DFT results

According to LDA on rescaled PBEsol geometries, the densely packed, square-faceted A step on the (111) facet of nickel disilicide (fluorite phase, monolayer step from vicinal (112), unreconstructed 8.8 Å terraces topped by an intact Si-Ni-Si triple layer, edge termination ranked second in stability by PBEsol at the middle of the chemical potential range, its most undercoordinated atom Si with 5 neighbors, 1 extra Si per repeat unit beyond bulk and terraces) (remark: the same calculation in r2SCAN+rVV10 missed its lab check) has a step formation energy per period (chemical potentials midway between the pure elements' limits) of 963 meV, a step formation energy per length (chemical potentials midway between the pure elements' limits) of 253.9 meV/Å, a step formation energy per period (Ni-rich, at pure Ni's chemical potential) of 1308 meV and a step formation energy per period (Si-rich, at pure Si's chemical potential) of 618 meV. At the DFT-PBEsol level, the [001]-oriented step edge on the (110) face of molybdenum disilicide (C11b structure, unreconstructed, one layer high, from the vicinal (530) surface with terraces 9.0 Å wide) (remark: the same calculation in r2SCAN+rVV10 missed its lab check) shows a step formation energy per period of 1295 meV and a step formation energy per length of 165.6 meV/Å.